DFT results

According to optPBE-vdW, Ca2LaPt2PdGa3 (Amm2) (remark: doubtful: it relaxed to a cell whose proportions differ from the given one's by over 8%) has a density of states within about 0.2 eV of the Fermi level of 0.526 states/eV per atom.
According to r²SCAN, PdZn (Pmmn, no. 59) has a density of states within about 0.2 eV of the Fermi level of 0.297 states/eV per atom, a mean Fermi velocity of 9.095 10⁵ m/s, a shear modulus (Hill average) of 31.05 GPa, a Young's modulus (Hill average) of 86.75 GPa, a Poisson's ratio (Hill average) of 0.397 and a longitudinal speed of sound in a polycrystal of 4.266 km/s.
At the PBEsol+SOC level, Co3CuAl4 (P4/mmm) shows a density of states within about 0.2 eV of the Fermi level of 0.391 states/eV per atom.
According to WC, Fe₇Pt (P4/mmm, no. 123) has a density of states within about 0.2 eV of the Fermi level of 0.634 states/eV per atom, a spin polarisation near the Fermi level of -20.52 % and a largest spin moment on one atom of 2.684 μB.
According to N12, Sn₃Ge₄Si₃ (Imm2, no. 44) (+1.5% biaxial strain parallel to (001)) has a density of states within about 0.2 eV of the Fermi level of 0.020 states/eV per atom.
According to GGA-PBEsol, Mn₃ZnSeTe₃ (P3m1, no. 156) has a density of states within about 0.2 eV of the Fermi level of 0.473 states/eV per atom, a spin polarisation near the Fermi level of -74.24 % and a largest spin moment on one atom of 4.313 μB.
According to GGA-PBEsol, Cu₃InSn₃Bi (Pmm2, no. 25) (at 4.5 GPa) (remark: doubtful: the k-mesh, or the interpolation on it, may be too coarse) has a density of states within about 0.2 eV of the Fermi level of 0.349 states/eV per atom.
At the HSE level, TaRh2Al5 (Cm) shows a density of states within about 0.2 eV of the Fermi level of 0.237 states/eV per atom.